Calculated properties

Crystal & Space group & System & Theory & Remark & Result \\
\hline
trigonal In$_5$AlP$_6$ & P3m1, trigonal & - & r²SCAN & - & atomic volume 25 A^3/atom \\
V$_2$CGe MAX phase & - & - & MS-PBEl & - & near-Fermi-level density of states (DOS, window half-width ≈ 0.2 eV) 0.590 states/eV per atom \\
monoclinic V$_2$W & C2/m, monoclinic & - & r²SCAN & - & atomic volume 14 A^3/atom \\
cubic ordered Ba$_{0.5}$Sr$_{0.5}$FeC$_3$ & Fm$\bar{3}$m, cubic & on the lattice of BaSrFe2O6 & HSE & doubtful & lowest optical phonon frequency at Γ (imaginary shown as negative) -46.49 cm^-1 \\